Calculated properties

When an ordered monolayer of the thiol C10H5F17S (R-SH → RS* + H*, R = 1H,1H,2H,2H-perfluorodecyl, H* on a surface anion) on bare tetragonal SrTiO3(001), SrO-ended is calculated with rev-vdW-DF2 (remark: not checked against measurements; a small difference, which magnifies errors), the differential reaction energy per molecule from 1.65 to 2.20 molecules/nm² (negative = favorable) is -1.9 eV and the differential reaction energy per molecule from 2.20 to 3.30 molecules/nm² (negative = favorable) is -1.3 eV.